Q: What does HSE06 (relaxed in HSE06) give for F_i in a-In-Ga-Zn-O (In:Ga:Zn = 5:1:6) (site where it relaxes to a fluoride ion in the -1 charge state, F coordinated to Zn (2.02 Å) and In (2.05 Å), Fermi level at the CBM, relative to ½F<sub>2</sub>) (remark: a learned potential made the glass; not checked against measurements; one site in one model)?
A: The E<sub>f</sub> (q = -1) is -2.97 eV.

Q: What does HSE give for interstitial-type O defect near the boundary of non-crystalline HfO<sub>2</sub> on non-crystalline In<sub>2</sub>O<sub>3</sub> (d = 1.4 Å from interface 1 (a-In<sub>2</sub>O<sub>3</sub> side), In_2O_1 neighbour shell at q = +2, In_4 at q = -2, E<sub>F</sub> = E<sub>V</sub> of a-In<sub>2</sub>O<sub>3</sub>, O<sub>2</sub> molecule reservoir) (remark: one site in one model; not checked against measurements)?
A: The E<sub>f</sub> (q = 0) is 0.77 eV.

Task: estimate the optB88-vdW//rev-vdW-DF2 result for COOH on C<sub>6</sub>H<sub>6</sub>-precovered Mo(321) (1.2 C<sub>6</sub>H<sub>6</sub>/nm²) (in-plane cell area 1.67 nm²) (remark: the same calculation in rev-vdW-DF2 missed its lab check on clean surfaces).
Answer: ΔE<sub>f</sub> (vs. H<sub>2</sub>O(g), CH<sub>4</sub>(g), H<sub>2</sub>(g)) 0.26 eV

Q: What does HSE give for C interstitial near the nitrided SiO<sub>2</sub>/4H-SiC interface on the polar faces (0.6 Å into the amorphous SiO2 from interface 2, the C face, (000-1), of 4H-SiC against nitrided SiO2, bonded to 2 C at charge +2, bonded to 1 C + 3 Si at charge -2, Fermi level at the VBM of 4H-SiC, against graphite) (remark: one site in one model; its depth differs with its charge; not checked against measurements)?
A: The E<sub>f</sub> (q = -2) is 9.39 eV.

Task: estimate the optB88-vdW//rev-vdW-DF2 result for Al(CH3)Cp adsorbed on Al-terminated NiAl(100) (remark: the same calculation in rev-vdW-DF2 missed its lab check; an adsorbate's ring lies on the surface, and has nearly left its metal).
Answer: reaction energy of formation from solid aluminum, gaseous CH<sub>4</sub> and gaseous H<sub>2</sub> 4.05 eV

Task: estimate the HISS result for interstitial H near the interface of Si3N4 on Si(001) (1.5 Å into the amorphous Si3N4 from interface 2, bonded to 1 N at charge +1, bonded to 1 Si at charge -1, Fermi level at the VBM of Si, against H2 molecules) (remark: one site in one model; its depth differs with its charge; not checked against measurements).
Answer: E<sub>f</sub> (q = -1) 1.51 eV

Task: estimate the optB88-vdW//rev-vdW-DF2 result for AlBrI on aluminum-terminated D0₂₃-structured ZrAl<sub>3</sub>(110) (remark: the same calculation in rev-vdW-DF2 missed its lab check).
Answer: formation energy (reference phases: Al(s), HBr(g), HI(g), H<sub>2</sub>(g)) -3.71 eV

Task: estimate the RPBE//rev-vdW-DF2 result for Cu(cyclo[CCHCHCHCH]) adspecies on the (111) surface of copper (remark: the same calculation in rev-vdW-DF2 missed its lab check; an adsorbate's ring lies on the surface, and has nearly left its metal).
Answer: reaction energy of formation from solid copper, gaseous CH<sub>4</sub> and gaseous H<sub>2</sub> 8.41 eV

Task: estimate the HISS result for nitrogen substituting for oxygen near the interface of amorphous HfO<sub>2</sub> on amorphous In<sub>3</sub>GaZn<sub>2</sub>O<sub>8</sub> (6.4 Å into the amorphous In3GaZn2O8 from interface 1, at a site bonded to 1 Ga + 2 In + 1 Zn, Fermi level at the VBM of amorphous In3GaZn2O8, against N2 molecules and O2 molecules) (remark: one site in one model; not checked against measurements).
Answer: E<sub>f</sub> (q = 0) 5.02 eV and E<sub>f</sub> (q = -1) 7.41 eV

Task: estimate the RPBE//rev-vdW-DF2 result for SiHCl<sub>2</sub> on Ru/Si-terminated RuSi(110) (CsCl type) with 12.3 O/nm² precoverage (in-plane cell area 0.97 nm²) (remark: the same calculation in rev-vdW-DF2 missed its lab check on clean surfaces; the surface itself rearranges; the layer rearranges into a lower form than its reference; the search may have missed a lower arrangement of the layer; may include a further rebuilding of the surface).
Answer: ΔE<sub>f</sub> (vs. HCl(g), SiH<sub>4</sub>(g), H<sub>2</sub>(g)) -0.53 eV and E<sub>ads</sub> − E<sub>ads</sub>(clean surface), positive if weaker 1.63 eV

Q: What does r²SCAN give for interstitial O near the interface of SiO2 on Si0.75Ge0.25(110) strained to Si (0.3 Å into the Si0.75Ge0.25 from interface 1, bonded to 2 Si at charge 0, bonded to 2 Si at charge -2, Fermi level at the VBM of Si0.75Ge0.25, against O2 molecules) (remark: one site in one model; its rebonding leaves an atom further out short of a bond; not checked against measurements)?
A: The E<sub>f</sub> (q = -1) is -0.44 eV.

Q: What does rev-vdW-DF2 give for Hf(NH2)Cp2Cl2 adsorbed on Hf/N-terminated HfN(100) (remark: this method missed its lab check; an adsorbate's ring lies on the surface, and has nearly left its metal)?
A: The E<sub>f</sub> [Hf(s)/CH<sub>4</sub>(g)/HCl(g)/NH<sub>3</sub>(g)/H<sub>2</sub>(g) references] is 3.06 eV.

Q: What does HSE give for interstitial H near the interface of HfO2 on Ge(001) (0.2 Å into the amorphous HfO2 from interface 1, the upper (001) face of Ge against HfO2, bonded to 1 O at charge +1, bonded to 1 O at charge -1, Fermi level at the VBM of Ge, against H2 molecules) (remark: one site in one model; includes a wider rearrangement of the stack; the H stays a proton, with its electrons on the stack's own atoms; not checked against measurements)?
A: The E<sub>f</sub> (q = 0) is -0.31 eV and the E<sub>f</sub> (q = -1) is 0.10 eV.

Q: What does HISS give for O_i near the interfaces of HfO<sub>2</sub> with a SiO<sub>2</sub> interlayer on Si(110) (0.9 Å into the amorphous SiO2 from interface 3, the second interface of SiO2 with HfO2, bonded to 1 Hf + 1 O + 1 Si at charge 0, bonded to 1 Hf + 1 Si at charge -2, Fermi level at the VBM of Si, against O2 molecules) (remark: one site in one model; not checked against measurements)?
A: The E<sub>f</sub> (q = 0) is 1.62 eV.

Task: estimate the RPBE//rev-vdW-DF2 result for Al(CH3) adsorbed on Al/Rh-terminated RhAl(110) precovered with 4.0 Cl per nm² (1.01 nm² cell) (remark: the same calculation in rev-vdW-DF2 missed its lab check on clean surfaces).
Answer: reaction energy of formation from solid aluminum, gaseous CH<sub>4</sub> and gaseous H<sub>2</sub> -0.61 eV and E<sub>ads</sub> − E<sub>ads</sub>(clean surface), positive if weaker 0.03 eV

Task: estimate the RPBE//rev-vdW-DF2 result for atomic H adsorbed on Al-terminated RuAl(100) precovered with 2.5 (EtCp) per nm² (in-plane cell area 1.61 nm²) (remark: the same calculation in rev-vdW-DF2 missed its lab check on clean surfaces; the layer rearranges into a higher form than its reference, and a lower one may exist; the search may have missed a lower arrangement of the layer).
Answer: energy of formation from H<sub>2</sub>(g) 0.64 eV

Q: What does HISS give for interstitial H near the interface of amorphous La2O3 on amorphous SiO2 (1.6 Å into the amorphous La2O3 from interface 1, bonded to 1 La + 1 O at charge +1, bonded to 3 La at charge -1, Fermi level at the VBM of amorphous La2O3, against H2 molecules) (remark: one site in one model; its depth differs with its charge; not checked against measurements)?
A: The E<sub>f</sub> (q = +1) is -3.56 eV.

Q: What does RPBE//rev-vdW-DF2 give for SiHI<sub>2</sub> on Si-terminated tetragonal MoSi<sub>2</sub>(112) with 4.0 N(CH<sub>3</sub>)<sub>2</sub> nm⁻² preadsorbed (in-plane cell area 1.24 nm²) (remark: the same calculation in rev-vdW-DF2 missed its lab check on clean surfaces; the surface itself rearranges)?
A: The ΔE<sub>f</sub> (vs. HI(g), SiH<sub>4</sub>(g), H<sub>2</sub>(g)) is 0.41 eV.

Q: What does DD-PBE0 give for V_O in amorphous In-Ga-Sn-O (In:Ga:Sn = 1:1:1 at. ratio) (average over sites, Fermi energy at the conduction band bottom, with respect to ½O<sub>2</sub>) (remark: a learned potential made the glass; not checked against measurements)?
A: The E<sub>f</sub> (q = +2) is 3.11 eV.

Task: estimate the RPBE//rev-vdW-DF2 result for atomic O adsorbed on δ-Ni<sub>2</sub>Si(100) (indexed with b < a < c, Ni termination) pre-dosed to 5.7 CO per nm² (in-plane cell area 1.05 nm²) (remark: the same calculation in rev-vdW-DF2 missed its lab check on clean surfaces).
Answer: ΔE<sub>form</sub> (ref. H<sub>2</sub>O(g) and H<sub>2</sub>(g)) 0.21 eV and E<sub>ads</sub> − E<sub>ads</sub>(clean surface), positive if weaker 0.15 eV

Q: What does HISS give for V_Si near the Al<sub>2</sub>O<sub>3</sub>/4H-SiC(0001) interface (0.8 Å into the 4H-SiC from interface 1, the Si face, (0001), of 4H-SiC against Al2O3, at a site bonded to 3 C + 1 O, Fermi level at the VBM of 4H-SiC, against Si) (remark: one site in one model; the defect moves or rebonds away from this site; a broken-symmetry spin state; not checked against measurements)?
A: The E<sub>f</sub> (q = 0) is 8.70 eV.

Q: What does optB88-vdW//rev-vdW-DF2 give for COOH/ZrSi<sub>2</sub>(021) (c < a < b setting, Si-terminated) (remark: the same calculation in rev-vdW-DF2 missed its lab check)?
A: The ΔE<sub>f</sub> (vs. H<sub>2</sub>O(g), CH<sub>4</sub>(g), H<sub>2</sub>(g)) is 0.82 eV.

Task: estimate the rev-vdW-DF2 result for CH<sub>3</sub>CHOH on the Ru(0001) surface at a 2,4-dimethylpentadienyl precoverage of 1.3 nm⁻² (1.59 nm² cell, dmpd: 2,4-dimethylpentadienyl) (remark: this method missed its lab check on clean surfaces).
Answer: ΔE<sub>f</sub> (vs. CH<sub>4</sub>(g), H<sub>2</sub>O(g), H<sub>2</sub>(g)) 1.36 eV

Task: estimate the HISS result for Ga_Si close to the interface of the a-SiO<sub>2</sub>/a-InGaZnO<sub>4</sub> heterostructure, model no. 2 (5.7 Å into the amorphous SiO2 from interface 1, at a site bonded to 4 O, Fermi level at the VBM of amorphous InGaZnO4, against α-Ga and Si) (remark: one site in one model; a hybrid's energy for a metal is a doubtful reference; not checked against measurements).
Answer: E<sub>f</sub> (q = 0) 6.21 eV and E<sub>f</sub> (q = -1) 6.93 eV